Computed values

Q: What does DFT (r2SCAN) give for interstitial Ru in wurtzite GaN (P63mc) (charge 0) (remark: such values missed their lab check; the ground state's spin is unsure)?
A: The initial-state N 1s binding-energy shift from the perfect crystal (one atom 4.1 Å from the defect's centre) is -0.24 eV.

Task: estimate the RPBE//rev-vdW-DF2 result for the reaction HfCp2Cl2* + SiI3* → HfCp2Cl* + SiClI3* on Si-terminated HfSi(210) (axes b < c < a) (remark: an adsorbate has partly split; only an estimate, as no saddle converged).
Answer: activation barrier from the separately adsorbed reactants 1.71 eV

Task: estimate the rev-vdW-DF2 result for an ordered monolayer of the thiol C8H18S (R-SH → RS* + ½ H2, R = octyl) on bare CoSi2(111), ending in a Si-Co-Si trilayer (5.47 molecules per nm², 2 per cell) (remark: this kind of calculation missed its lab check).
Answer: monolayer thickness (from the uncoated surface's top atom to the molecules', not counting H) 11.8 Å

Q: What does r²SCAN+rVV10 give for the band of the bend of CH bonded to two C and Hf (the 6th highest in wavenumber of 6 such; 6 modes per cell) at the reacting site after the step O-H* + HfCp2Me2 → O-Hf(C5H5)2Me* + CH4 on alpha-cristobalite SiO2 (101) surface carrying 4.9 × 10¹⁴ single silanols/cm² (1.6 nm² cell) (remark: such values missed their lab check in r2SCAN+rVV10; the product may have lower forms)?
A: The harmonic wavenumber of the band's lowest mode is 807 cm-1, the harmonic wavenumber of the band's highest mode is 847 cm-1, the harmonic wavenumber (as seen by a field normal to the surface) is 829 cm-1 and the harmonic wavenumber (as seen by a field parallel to the surface) is 822 cm-1.

Task: estimate the DFT (r2SCAN) result for AlAs:C (F-43m, N_C = 6.8×10²⁰ cm⁻³, 3.12% of As sites) (periodic array of neutral dopants, at the undoped r2SCAN lattice, no spin-orbit coupling) (remark: the same calculation in HSE06 missed its lab check).
Answer: calculated change in the band gap on doping (between the host-like band edges) -0.031 eV

Task: estimate the r²SCAN ΔSCF on r²SCAN+rVV10 geometries result for a Sn atom (in C3H10NOSn; bonded to O, C and N, and to 2 O of the surface) of the adsorbed product of the step O-SnMe(NMe2)2* + H2O → O-SnMe(NMe2)(OH)* + HNMe2 (earlier: SnMe(NMe2)3 binds at O-H and loses NMe2 as HNMe2) on am-InGaZnO4 with a surface OH concentration of 6.9 per nm² (coverage 0.86 per nm²) (remark: not checked against measurements; one small patch, and a learned potential made the glass; the surface is metastable, as it has a lower form; the product may have lower forms).
Answer: core-level Sn 3d5/2 binding-energy shift (relative to Sn bonded to 3 N and C in gaseous SnMe(NMe2)3) 0.16 eV, initial-state part of the Sn 3d5/2 shift (relative to Sn bonded to 3 N and C in gaseous SnMe(NMe2)3) 0.99 eV and final-state (screening) part of the Sn 3d5/2 shift (relative to Sn bonded to 3 N and C in gaseous SnMe(NMe2)3) -0.83 eV

Task: estimate the DFT-PBEsol result for the P-doped Σ9 (114)[1-10] symmetric tilt grain boundary in fcc Rh (0.82 solute atoms per nm²) (remark: the same calculation in r2SCAN missed its lab check).
Answer: segregation energy from its most stable site in bulk Rh (negative if bound) (most stable site) -0.80 eV

Q: What does DFT (LDA) give for layered hexagonal (held flat) AlN with O on 6.25% of the anion sites and compensating vacancies on 2.08% of the cation sites (clamped to the wurtzite phase's (0001) plane at +3% biaxial strain, Al47N45O3 cell) (remark: not checked against measurements)?
A: The lattice constant a is 3.182 Å and the lattice constant c is 4.200 Å.

Task: estimate the r²SCAN+rVV10 result for an F atom (in F5Mo; bonded to Mo; F-Mo 1.87 Å) of reacted MoF6 (split into F5Mo (on O) and F (on Hf)) on aminated monoclinic HfO2(001) with 3.8 × 10¹⁴ cm⁻² bridging NH2 and 3.8 × 10¹⁴ cm⁻² bridging OH (coverage 0.95 per nm²) (remark: the surface is metastable, as it has a lower form; other products may be lower).
Answer: height above the adsorbate-free surface's top heavy atom 4.1 Å

Q: What does harmonic transition-state theory on r²SCAN+rVV10//rev-vdW-DF2 give for the reaction H2* → 2 H* on Al-terminated γ-TiAl(110) precovered with 10.2 CH3 per nm² (1.37 nm² cell) (remark: the same calculation in rev-vdW-DF2 missed its lab check on clean surfaces' barriers; the surface itself rearranges; the layer rearranges into a lower form than its reference; the layer has a lower arrangement that the search missed; counts from the reactant's rearranged layer; may include a further rebuilding of the surface; the slab's lower magnetic state isn't used)?
A: The log10 of the forward rate constant in s⁻¹ (200 °C) is -2.1, the log10 of the forward rate constant in s⁻¹ (300 °C) is 0.0, the log10 of the forward rate constant in s⁻¹ (400 °C) is 1.5 and the log10 of the backward rate constant in s⁻¹ (300 °C, per site at unit coverages) is -11.4.

Task: estimate the DFT (r2SCAN) result for Mg at the Σ17 (530)[001] symmetric tilt grain boundary in bcc Mo (substituting for Mo, 3.46 solute atoms per nm²).
Answer: shortest Mg-Mo distance 2.77 Å, shortest Mg-Mg distance 3.15 Å, Bader charge of the Mg solute 1.54 e and expansion normal to the boundary, relative to the clean one 0.07 Å

Q: What does DFT-PBEsol give for the band of the skeletal bend at CH bonded to two C and Ru (mixed with the antisymmetric Ru-C stretch of CH bonded to two C and Ru; the lower in wavenumber of 2 such; 2 modes per cell) at the reacting site after the step N-H* + RuCp2 → N-Ru(C5H5)* + CpH on β-phase Si3N4 (0001) surface with areal densities of 6.0 NH2/nm² and 6.0 NH/nm² (1.5 nm² cell) (remark: not checked against measurements; the product may have lower forms)?
A: The infrared intensity (per cell, field normal to the surface) is 0.9 km/mol.